First-principles data

tetragonal LiBiOBr2 (P4/nmm) was studied in rev-vdW-DF2, where its net spin moment equals 0.00 μ_B/atom. Within GGA-PBE, tetragonal calcium ruthenium rhodium phosphide CaRuRhP2 (P4/nmm) is found to have a net spin moment of 0.00 μ_B/atom.